amorphous In-Zn mixed oxide with a molar In-to-Zn ratio of 2:1, In atom (bonded to 5 O; 3.86 Å from the defect) at interstitial H (charge +1; as a hydroxyl; nearest metals In at 2.6 Å, Zn at 2.6 Å, In at 2.7 Å, In at 3.1 Å and In at 3.2 Å) by HSE06 on r2SCAN geometries (remark: such values missed their lab check, which had only other elements; a learned potential made the glass; includes a lasting rearrangement of the glass) -> quadrupole coupling C_Q of ¹¹⁵In 411 MHz
amorphous In-Zn mixed oxide with a molar In-to-Zn ratio of 1:1, In atom (bonded to 6 O; 2.74 Å from the defect) at an O vacancy holding two H (charge +2; as one H on metal and a hydroxyl; the missing O was bonded to 4 In; nearest metals In at 2.0 Å, In at 2.1 Å, In at 2.4 Å, In at 2.6 Å and In at 3.5 Å) by HSE06 on r2SCAN geometries (remark: such values missed their lab check, which had only other elements; a learned potential made the glass) -> quadrupole coupling C_Q of ¹¹⁵In -262 MHz